Calculated properties

Sr4AuGa (space group P4/mmm); WC (remark: doubtful: it includes the strain energy of another functional's geometry); energy of formation -0.43 eV per atom